First-principles data

formula	symmetry	system	method	remark	a_iso(⁶⁷Zn) [MHz]	⁶⁷Zn dipolar hyperfine coupling T (A∥ = a_iso + 2T) [MHz]
wurtzite ZnO	-	hydrogen interstitial defect paired with a missing zinc atom, charge +1, spin 1, about Cs symmetry, nucleus: Zn with 4 O at 1.94 to 2.01 Å, 2.01 Å from the atom with the most spin, mean of 2 alike, the higher in isotropic coupling's size of 2 such	PBEsol on HSE06 geometries	the isotropic part lacks core polarization	-7.29	-0.90
InGaZnO4	P2/m	interstitial F next to interstitial H, Ga and Zn ordered in rows, charge +1, spin 1/2, about C1 symmetry, nucleus: Zn with 4 O at 1.96 to 2.02 Å, 2.02 Å from the atom with the most spin	r2SCAN on HSE06 geometries	a lower, rearranged state exists; the isotropic part lacks core polarization	-13.7	-1.56